Calculated properties

- MgZn2S2Te [P3m1, no. 156]: r2SCAN meta-GGA ΔEf -1.02 eV atom⁻¹
- CrPdNi4 [F-43m], on the lattice of WPdNi4: r2SCAN meta-GGA total magnetic moment per atom 1.02 Bohr magnetons per atom
- Ca-Pt-Ga compound Ca2Pt2Ga [Immm, no. 71]: HSE12 density of states N(E) averaged over approximately EF ± 0.2 eV 0.303 states/eV per atom
- ordered TiCuSiAs0.5P0.5 [P4mm, no. 99]: HISS+SOC calculated band gap 0.00 eV
- ordered W0.5Mo0.5Rh [Pmm2, no. 25]: DFT (PBEsol) electrical resistivity at 300 K 11.1 micro-ohm cm
- perovskite LiNiH3: HSE06 hybrid DFT calculated band gap 0.00 eV
- CuPt-ordered Ga0.5Al0.5As, at 2 gigapascals: DFT (PBEsol) lowest zone-center optical phonon frequency (negative if imaginary) 59.94 cm⁻¹, lattice thermal conductivity at 300 K, averaged over x, y and z 36.28 W m-1 K-1, κL perpendicular to c at 300 K 37.40 W m-1 K-1, phonon thermal conductivity along the c-axis at 300 K 34.02 W m-1 K-1, isotropic average of the lattice thermal conductivity tensor at 300 K in the absence of isotopic disorder 36.72 W m-1 K-1; vs expt.: Ga0.5Al0.5As (alloy, F-43m) at ambient pressure: thermal conductivity 11 W/(m K) (alloy)
- Ag2HgGeS2Te2 [C2], -3% uniaxial strain along [010]: r2SCANh calculated minimum direct energy gap 0.736 eV
- Ni-Cu-Pt compound Ni3Cu2Pt [C2/m, no. 12]: DFT (PBEsol) density of states N(E) averaged over approximately EF ± 0.4 eV 1.269 states/eV per atom, spin polarization around the Fermi energy -36.77 %, G_VRH 79.38 GPa, Young's modulus (Voigt–Reuss–Hill average) 212.1 GPa, frequency of the highest optical mode at Γ in the computed cell 279.4 cm⁻¹, largest atomic spin magnetic moment 0.496 Bohr magnetons
- ordered CaAuAs0.75P0.25 [Cm, no. 8]: r2SCAN meta-GGA (remark: doubtful) G_VRH 34.91 GPa, Young's modulus (Voigt–Reuss–Hill average) 89.97 GPa, frequency of the highest optical mode at Γ in the computed cell 286.7 cm⁻¹, CaAuAs–CaAuP mixing energy (P63mc endmembers as reference) 1.911 meV atom⁻¹, Poisson's ratio (Voigt–Reuss–Hill average) 0.288, longitudinal sound velocity vl (polycrystalline) 3.937 km/s
- NaIrF6 [R-3]: optB88-vdW total magnetic moment per atom 0.25 Bohr magnetons per atom
- Al5P2AsBi2 [I-4m2]: evGW0@r2SCAN calculated band gap 1.07 eV
- K2WO4 [I-42m]: MACE-MPA-0 (machine-learned potential) G_VRH 2.93 GPa, Young's modulus (Voigt–Reuss–Hill average) 8.40 GPa, elastic tensor component C11 30.12 GPa, elastic tensor component C12 17.30 GPa, elastic tensor component C13 17.98 GPa, elastic tensor component C33 21.96 GPa
- barium aluminum selenide (BaAl2Se4) [Cccm, no. 66]: DD-RSH-CAM calculated minimum direct energy gap 4.767 eV
- scandium indium aluminum nitride (ScInAlN3) [P3m1, no. 156], at 8 gigapascals: DD-PBE0 calculated band gap 2.60 eV
- TaPb2CGe2 [I-4m2, no. 119]: DFT (PBEsol) lowest zone-center optical phonon frequency (negative if imaginary) -49.92 cm⁻¹
- CoNi2Fe3 [C2/m]: DFT (PBEsol) (remark: doubtful: the cell and its end members may not have kept one structure) NiFe–CoFe mixing energy (P4/mmm endmembers as reference) 31.18 meV atom⁻¹
- Cs2GeCl5Br [I4mm, no. 107], +0.8% uniaxial deformation along [110]: r2SCAN+D3(BJ) calculated minimum direct energy gap 2.346 eV
- iron manganese palladium boride (Fe6MnPdB4) [Amm2, no. 38]: HSE06 hybrid DFT calculated band gap 0.00 eV
- Sc5InYN7 [R3m]: PET-OMat-S+D3(BJ) (machine-learned potential) (remark: without LO-TO splitting) highest Γ-point phonon frequency 636 cm⁻¹
- ordered K1.5Rb0.5GeAs2 [Cm, no. 8], -2% uniaxial deformation along [100]: DFT (PBEsol) strain-induced change in total energy 1.186 meV atom⁻¹, applied uniaxial stress (σ > 0 for tension) -0.612 GPa
- Sc-Ag-Cd compound ScAgCd2 [Fm-3m, no. 225], (111) in-plane biaxial strain of -0.8%: r2SCAN meta-GGA density of states N(E) averaged over approximately EF ± 0.2 eV 0.419 states/eV per atom, average vF 5.909 10⁵ m/s, strain-induced change in total energy 1.390 meV atom⁻¹, average of the two in-plane principal stresses (tension taken as positive) -1.458 GPa
- InGa4As4Bi [Imm2, no. 44]: PET-MAD-S 1.6 (machine-learned potential) (remark: without LO-TO splitting) highest Γ-point phonon frequency 260 cm⁻¹
- Pb3MoO6 [R-3]: HSE06 hybrid DFT calculated minimum direct energy gap 2.106 eV